DFT results

| crystal | space group | system | experiment | method | remark | formation energy [eV/atom] |
|---|---|---|---|---|---|---|
| Ag3 Au4 Cd1 In1 | P-1 | P-1 chemical order, 100% hetero-pairs | - | r2SCAN | - | -0.1 |
| Mo2IrAg2Pt3 | Pmm2 | - | - | HSE06 | - | 0.1 |
| Co3 Zn1 | R-3m | - | - | LDA | - | 0.0 |
| MgTiO3 | P4mm | - | MgTiO3 (geikielite, rhombohedral, R-3): formation enthalpy = -1573 kJ/mol (298 K) | SevenNet-l3i5+D3(BJ) (machine-learned potential) | - | -2.8 |
| Fe2 Ni3 V1 | P4/mmm | - | - | r2SCAN | doubtful: it includes the strain energy of another functional's geometry | -0.1 |
| Zr3SSe2Te3 | P3m1 | - | - | PET-OMat-S (machine-learned potential) | doubtful: it includes the strain energy of another functional's geometry | -1.1 |
| Ga1 Hf4 O8 | F-43m | - | - | SevenNet-0 (machine-learned potential) | - | -2.9 |
| Pb3SSe2 | C2/c | - | - | MS0 | doubtful: it includes the strain energy of another functional's geometry | -0.5 |